First-principles data

1. CHCHCHC adsorbed on Rh(111): rev-vdW-DF2 shortest C–Rh bond length between adsorbate and surface 1.94 Å, maximum C-C bond length within the adsorbate 1.46 Å, longest carbon-hydrogen bond length in the adsorbate 1.12 Å